DFT results

1. fluorine adatom layer on the silicon-terminated CoSi2(111) surface, 1.12 nm² cell: RPBE//rev-vdW-DF2 (remark: not checked against measurements; the surface itself rearranges; the thin slab's top layer has slid) mean reaction energy per adsorbate for forming the adlayer from F2(g), at 8.1 nm⁻² -3.74 eV
2. an adlayer of dmap on Ni/Si-terminated NiSi(111), 1.16 nm² cell, dmap: 1-dimethylamino-2-propoxide: RPBE//rev-vdW-DF2 (remark: not checked against measurements) E_form per adsorbate (average), coverage 0.9 nm⁻², gas-phase references CH4, H2O, NH3 and H2 4.93 eV, E_form per adsorbate (average), coverage 1.7 nm⁻², gas-phase references CH4, H2O, NH3 and H2 5.10 eV, E_form per adsorbate (average), coverage 2.6 nm⁻², gas-phase references CH4, H2O, NH3 and H2 5.36 eV, E_form per adsorbate (average), coverage 3.5 nm⁻², gas-phase references CH4, H2O, NH3 and H2 5.60 eV, E_form per adsorbate (average), coverage 4.3 nm⁻², gas-phase references CH4, H2O, NH3 and H2 6.16 eV
3. an adlayer of NH on Ni(111), 0.85 nm² cell: optB88-vdW//rev-vdW-DF2 (remark: not checked against measurements; a forced packing, past saturation) E_form per adsorbate (mean, 16.5 nm⁻², reference states NH3(g), H2(g)) 1.09 eV
4. an adlayer of OH on Si-terminated hexagonal MoSi2(10-11), 1.07 nm² cell: RPBE//rev-vdW-DF2 (remark: not checked against measurements; the surface itself rearranges) E_form per adsorbate (mean, 3.7 nm⁻², reference states H2O(g), H2(g)) -0.72 eV, E_form per adsorbate (mean, 7.5 nm⁻², reference states H2O(g), H2(g)) -0.67 eV, E_form per adsorbate (mean, 11.2 nm⁻², reference states H2O(g), H2(g)) -0.63 eV, E_form per adsorbate (mean, 13.1 nm⁻², reference states H2O(g), H2(g)) -0.58 eV, E_form per adsorbate (mean, 15.0 nm⁻², reference states H2O(g), H2(g)) -0.52 eV
5. NH-covered Si-terminated ZrSi2(021) (c < a < b setting), 0.92 nm² cell: optB88-vdW//rev-vdW-DF2 (remark: not checked against measurements; the surface itself rearranges) E_form per adsorbate (mean, 8.7 nm⁻², reference states NH3(g), H2(g)) -0.71 eV, E_form per adsorbate (mean, 10.9 nm⁻², reference states NH3(g), H2(g)) -0.66 eV, E_form per adsorbate (mean, 13.1 nm⁻², reference states NH3(g), H2(g)) -0.57 eV
6. Cp overlayer on the mixed Hf/N-terminated (100) face of HfN, 1.54 nm² cell: optB88-vdW//rev-vdW-DF2 (remark: not checked against measurements; the program warned about an electronic state) E_form per adsorbate (mean, 3.2 nm⁻², reference states CH4(g), H2(g)) 4.12 eV, E_form per adsorbate (mean, 3.9 nm⁻², reference states CH4(g), H2(g)) 4.41 eV, E_form per adsorbate (mean, 4.5 nm⁻², reference states CH4(g), H2(g)) 4.60 eV
7. CHC adlayer on the Ir(211) surface, 1.09 nm² cell: optB88-vdW//rev-vdW-DF2 E_form per adsorbate (mean, 0.9 nm⁻², reference states CH4(g), H2(g)) 1.64 eV, E_form per adsorbate (mean, 2.7 nm⁻², reference states CH4(g), H2(g)) 1.66 eV, E_form per adsorbate (mean, 3.7 nm⁻², reference states CH4(g), H2(g)) 1.88 eV, E_form per adsorbate (mean, 5.5 nm⁻², reference states CH4(g), H2(g)) 2.17 eV, E_form per adsorbate (mean, 6.4 nm⁻², reference states CH4(g), H2(g)) 2.37 eV, E_form per adsorbate (mean, 7.3 nm⁻², reference states CH4(g), H2(g)) 2.54 eV
8. CN/RuSi(110), CsCl-type, Ru/Si-terminated surface, 0.97 nm² cell: RPBE//rev-vdW-DF2 (remark: not checked against measurements; the surface itself rearranges; at best metastable in rev-vdW-DF2; a forced packing, past saturation) adlayer formation energy per adsorbate at 14.4 nm⁻², from CH4(g), NH3(g) and H2(g) 4.42 eV